DFT results

According to DFT-r2SCAN, MgTa2Rh3 [P4/mmm] has an average QTAIM atomic volume of Mg of 5.3 Å3, an average QTAIM atomic volume of Ta of 13.5 Å3 and an average QTAIM atomic volume of Rh of 20.2 Å3.

According to DFT-r2SCAN, CaZn2Ga2 [I4/mmm] has a G of 32.5 GPa, an E-modulus of 83.5 GPa, a Poisson's ratio (μ) of 0.28, a calculated density of 5.48 g/cm^3, a bulk modulus under hydrostatic loading of 63.2 GPa and a universal anisotropy factor A_U of 0.45.

At the r²SCAN+rVV10 level, PtSnS3 [Pnma] shows a CIELAB lightness L* of 71, a color coordinate a* of -2, a b* of 0.00 and a colour coordinate C* (CIELAB) of 2.

According to r²SCAN+rVV10 shifted to the HSE06 gap, C28H24Cu2N6O12 [P-1] has a 589 nm refractive index along an indicatrix axis inclined at 18° to a of 1.54, a refractive index at 18° from [001] at a wavelength of 589 nm of 1.94 and a refractive index at 589 nm for light polarized at 47° to b of 2.07.